formula  case  method  remark  result
adsorbate-free W(110)  Zr atom (bonded to 3 N, H and 2 C, and to W of the surface) of intact adsorbed ZrCp(NMe2)3, coverage 0.88 per nm²  r2SCAN+rVV10  partly dissociated, with a bond stretched by over 18%  shortest Zr–N bond length 2.13 angstrom; d_max(Zr–N) 2.22 angstrom; r(Zr-H) 2.21 angstrom; shortest Zr–C bond length 2.27 angstrom; d_max(Zr–C) 2.55 angstrom; Zr–W bond length to the surface 2.96 angstrom
hydroxyl-terminated alpha-Al2O3(0001) with 5.1 terminal and 5.1 bridging OH groups per square nanometer  Zr atom (in C9H17N2Zr; bonded to 2 N and 5 C, and to O of the surface) of the adsorbed product of the step O-H* + ZrCp(NMe2)3 → O-Zr(C5H5)(NMe2)2* + HNMe2, coverage 0.73 per nm²  r2SCAN+rVV10  the product may have lower forms  shortest Zr–N bond length 2.03 angstrom; d_max(Zr–N) 2.04 angstrom; shortest Zr–C bond length 2.49 angstrom; d_max(Zr–C) 2.55 angstrom; Zr–O bond length to the surface 2.15 angstrom; height along the surface normal, measured from the adsorbate-free slab's topmost heavy atom 1.9 angstrom